Ti (space group P63/mmc), Al on Ti's site at the I2 stacking fault on (0001)
functional: r²SCAN
remark: this method probably overstates the magnetism
d_NN(Al), site closest to fault plane: 2.879 Å
d_NN(Al) far from the fault: 2.848 Å
defect relaxation volume away from the fault, in the bulk-like region: -2.4 Å³